Simulation summary

- NbB2 (P6/mmm), vacancy-mediated migration of silicon, Nb-site substitutional–vacancy pair, vacancy also on the Nb site: r²SCAN (remark: a structure wasn't relaxed in its final electronic state) Bader atomic charge of silicon in the transition-state configuration 1.03 e, m_Si at the TS 0 μB, relaxation volume at the saddle point 1.3 Å^3, nearest silicon-boron distance at the transition state 2.12 Å, nearest silicon-niobium distance at the transition state 2.45 Å
- Ru (P6_3/mmc), mode I cleavage on (11-22), bulk interplanar distance at the cut d = 1.14 Å: r²SCAN normal traction Tn at rigid opening δ = 1.05 Å 34.8 GPa, normal traction Tn at rigid opening δ = 1.4 Å 26.1 GPa, normal traction Tn at rigid opening δ = 1.9 Å 16.0 GPa, normal traction Tn at rigid opening δ = 2.6 Å 7.22 GPa, normal traction Tn at rigid opening δ = 3.6 Å 2.03 GPa
- 3C-SiC (F-43m), C on Si's site next to C on Si's site, in its lowest form at each charge: DD-r2SCAN (remark: the pair may not be bound; not checked against measurements) (+1/0) thermodynamic transition level above the valence band edge 0.44 eV, dε(+1/0)/dP, referenced to the VBM -23 meV/GPa, d(EC − ET)/dp, +1/0 level 22 meV/GPa
- N diffusion along the coincidence interface of Rh(111) with N-terminated TiN(111), matched at 16:13 surface cells, rotated by 13.9°, TiN strained by -0.4% and -0.4%: RPBE (remark: the same calculation in r2SCAN missed its lab check; an idealized interface) E_seg relative to the most stable bulk Rh site (negative = bound) -0.53 eV
- Mo (Im-3m), randomly placed Mg atoms on Mo sites, 6.0 per 100 lattice sites: LDA on PBEsol geometries g(EF), electronic density of states per atom at the Fermi level 0.57 states/(eV atom)
- dissociative step Si2H6* → 2 SiH3* on the Si-terminated CoSi2(111) slab precovered to 9.9 Cl nm⁻², cell cross-section 1.12 nm^2: r2SCAN+rVV10//rev-vdW-DF2 (remark: the same calculation in rev-vdW-DF2 missed its lab check on clean surfaces' barriers; the surface itself rearranges; the layer rearranges into a lower form than its reference; an adsorbed state may be short-lived; the layer has a lower arrangement that the search missed; the layer rearranges into a higher form than its reference, and a lower one may exist; may include a further rebuilding of the surface; no saddle, and the path may rise further) height of the proposed path's energy maximum above the individually adsorbed products 2.39 eV
- gas-phase dissociation LaH(NEtMe)2 → La(NEtMe)2 + H: PBE0-D3(BJ)//ωB97X-D3(BJ) (remark: not checked against measurements) energy required to break the bond at T = 0 K 2.82 eV
- V-doped 3C-SiC (F-43m) with 6.25% of the Si sites substituted (3.0×10²¹ cm⁻³), neutral dopants in a periodic supercell, lattice constants fixed at the undoped r2SCAN values, -42m site symmetry, without SOC: HSE06 on r2SCAN geometries (remark: not checked against measurements; another form is close in energy, and other methods may prefer it) first moment of the minority-spin V d-derived conduction-band level, measured from the VBM 4.21 eV, E − EV at the bottom of the minority-spin V d conduction-band level 3.20 eV, top of the minority-spin-channel V d band inside the conduction band, referenced to the VBM 5.42 eV, electron filling of the minority-spin vanadium d level within the conduction band 0.0 %, V site projection of the spin-minority V d-derived conduction-band state 61 %
- amorphous In-Ga oxide (In:Ga = 2:1), In atom (bonded to 5 O; 3.43 Å from the defect) at an O vacancy holding one H (charge -1; as H on metal; the missing O was bonded to 2 In and 1 Ga; nearest metals In at 1.9 Å, In at 2.0 Å, Ga at 2.8 Å, In at 3.4 Å and In at 3.4 Å): LAK on r2SCAN geometries (remark: such values missed their lab check, which had only other elements; a learned potential made the glass; it may ionize in a larger cell; metals trap two of the electrons, and in HSE06 such forms are almost never as stable as charge +1; includes a lasting rearrangement of the glass) C_Q(¹¹⁵In) -266 MHz
- AlP (F-43m) with Sn on 6.25% of the Al sites (1.5×10²¹ cm⁻³), periodic array of neutral dopants, at the undoped r2SCAN lattice: r²SCAN (remark: not checked against measurements) mean Δa/a0 (free cell) 0.351 %, lattice strain Δa/a0 normalised by the number of dopant atoms per unit volume 2.31 Å^3, calculated bandgap variation arising from impurity-induced lattice strain alone 0.019 eV
- dissociation equilibrium [Co(C2HO4)(H2O)5]²⁺ ⇄ H⁺ + [Co(C2O4)(H2O)4]⁺ + H2O in aqueous medium, ligand, in any protonation state: oxalate: r2SCAN-D4/SMD//B3LYP-D4 with no outer waters and a literature proton hydration energy (remark: the same calculation in ωB97M-V/SMD missed its lab check; the method's mean absolute error on like measurements is 4.0 log units) acid dissociation exponent at 25 °C -12.0
- Ru(CH3CH(CH2)CH3)F4* + H* → RuF4* + CH3CH(CH3)CH3* on the Al/Ru-terminated RuAl(110) surface: harmonic transition-state theory on RPBE//rev-vdW-DF2 (remark: a much lower path may exist) log10 of the forward reaction rate per site in s⁻¹ at unit coverages and 200 °C -5.0, log10 of the forward reaction rate per site in s⁻¹ at unit coverages and 300 °C -1.9, log10 of the forward reaction rate per site in s⁻¹ at unit coverages and 400 °C 0.3, log10 kb (s⁻¹ per site, unit coverages) at 300 °C -5.3
- antiferrodistortive TiSrO3, Tc(Ti) defect, charge +2, spin 1/2, about C1 symmetry, nucleus: O with 1 Tc at 1.97 Å, 1 Ti at 1.98 Å and 2 Sr at 2.71 to 2.75 Å, 1.97 Å from the atom with the most spin: DD-PBE0 on HSE06 geometries (remark: some of the distortion may be the host's own) isotropic hyperfine interaction with the oxygen-17 nucleus -1.91 MHz, ¹⁷O anisotropic HFCC A_aniso (A∥ = A_iso + 2A_aniso) -9.05 MHz, ¹⁷O NQCC -2.92 MHz, site spin magnetisation (Voronoi-cell integration) 0.059 electrons
- phosphorus at the coherent Ir(111)//Ru(0001) interphase boundary, 1 solute per 0.77 nm², 1:1 surface unit cell match, twist angle 0°, Ru strain 0.5% and 0.5%: GGA-PBEsol (remark: not checked against measurements; an idealized interface, with no sites tried inside the Ru) solute segregation energy to the lowest-energy site from a substitutional site in bulk Ir (negative if bound) -0.06 eV
- bare amorphous Al2O3, surface O atom (bonded to H and 2 Al; donating an H bond to O; 0.2 Å below the adsorbate-free surface's top heavy atom) beside reacted EtOH (split into C2H5O (on Al) and H (on O)), coverage 0.90 per nm²: HSE06 ΔSCF on r2SCAN+rVV10 geometries (remark: one small patch, and a learned potential made the glass; other products may be lower) O 1s binding energy (referenced to the vacuum level of the adsorbate-free surface, calibrated to one measured line) 537.56 eV, O 1s relative binding energy (substrate line set to zero) 0.74 eV
- A-type La2O3, (Y(La)–Si(La)) defect complex, charge 0, spin 1/2, about Cs symmetry, nucleus: Y with 7 O at 2.19 to 2.96 Å and 1 Si at 3.19 Å, part of the defect and with the most spin: r2SCAN on HSE06 geometries (remark: this charge is never the stable one; the isotropic part lacks core polarization) isotropic hyperfine constant a of yttrium-89 -12.8 MHz, ⁸⁹Y uniaxial hyperfine constant (A∥ − a_iso)/2 -0.87 MHz
- loss of a C atom from CCHCHCHCC* to the Pt(111) surface, leaving CCHCHCHC* + C*: rev-vdW-DF2 dTS(C–C) of the breaking bond 1.98 Å, absolute value of the transition-state imaginary frequency, frozen slab 364 cm⁻¹, net Bader charge of the adsorbate at the transition state -0.44 e, ZPE correction to Ea,fwd -0.07 eV
- clean TiN(100) surface, W atom (bonded to 5 Cl, and to N of the surface) of intact adsorbed WCl5, coverage 0.86 × 10¹⁴ cm⁻²: RPBE ΔSCF on r2SCAN+rVV10 geometries (remark: not checked against measurements; about the mean of a spin-split line; less sure for a transition metal in a compound) W 4f7/2 BE shift from W with 6 bonded F neighbors in WF6 vapor (WF of the adsorbate-free surface added) -10.44 eV
- gaseous In(allyl), name: (allyl)indium: G0W0@ωB97X-D3(BJ)//ωB97X-D3(BJ) (remark: not checked against measurements; a structure keeps a stray imaginary mode) IE of occupied level 8, numbered from the top with degenerate levels merged 18.3 eV, IE of occupied level 9, numbered from the top with degenerate levels merged 21.3 eV, IE of occupied level 10, numbered from the top with degenerate levels merged 23.8 eV, IE of occupied level 11, numbered from the top with degenerate levels merged 25.0 eV
- amorphous In-Ga oxide (In:Ga = 1:1), O atom (bonded to 3 In and 1 Ga; to 2 In and 1 Ga without the defect; 3.14 Å from the defect) at an O vacancy holding two H (charge 0; as two H on metals; the missing O was bonded to 2 In and 2 Ga; nearest metals Ga at 2.2 Å, Ga at 2.2 Å, In at 2.3 Å, In at 2.8 Å and In at 3.4 Å): LAK on r2SCAN geometries (remark: such values missed their lab check; a learned potential made the glass; the sign means little, as η is near 1) ¹⁷O QCC (C_Q) -0.83 MHz
- near-interface V_Ga at Al2SiO5/GaN(0001), GaN (0001) Ga-face against Al2SiO5, interface 1, 6.1 Å into GaN, site bonded to 4 N: HSE (remark: one site in one model; this method missed its lab check) defect level above the GaN VBM for a change of charge from 0 to -1 with atoms frozen in the initial-state geometry 1.82 eV, E_relax after vertical transition (0 → -1) 0.51 eV, defect level above the GaN VBM for a change of charge from -1 to 0 with atoms frozen in the initial-state geometry 0.80 eV, E_relax after vertical transition (-1 → 0) 0.50 eV, mass-weighted atomic displacement on charge capture or emission, ΔQ (0/-1) 1.9 amu^½ Å
- single antimony adatom at a close-packed step of Nb(110): transition-state theory on PBEsol (remark: the same calculation in r2SCAN+rVV10 missed its lab check on barriers) k_hop,down per path (T = 25 °C) 6.4e-07 s⁻¹, k_hop,down per path (T = 100 °C) 0.0033 s⁻¹, k_hop,down per path (T = 250 °C) 57 s⁻¹, k_hop,down per path (T = 400 °C) 13000 s⁻¹
- rutile SnO2(110), initially clean, with 9.3 adsorbed H per nm², reaction H(g) → H(surface), 1.29 nm^2 surface supercell: rev-vdW-DF2//r2SCAN+rVV10 (remark: not checked against measurements; a rebuilt layer, which a real surface needn't reach; sensitive to the slab's thickness) mean energy of reaction for building up this coverage from zero -3.09 eV
- InF3 surface with (01-12) orientation, ligand transfer F* + AlCl(CH3)2 → Cl* + AlF(CH3)2, which hands Cl to a top In atom (originally bonded to 6 F; already with 1 Cl in place of as many F), 1.17 nm^2 surface supercell: transition-state theory on RPBE//r2SCAN+rVV10 (remark: r2SCAN+rVV10 missed its lab check on barriers; a barrierless path may exist; a higher saddle may lie on the way; a lower path may exist; other bonds change too; the barrier may be largely the molecule's release from another site) log10 k_ads→TS (s⁻¹) at 150 °C, adsorbed state as reactant -10.1, log10 k_ads→TS (s⁻¹) at 250 °C, adsorbed state as reactant -5.8, log10 k_ads→TS (s⁻¹) at 350 °C, adsorbed state as reactant -2.9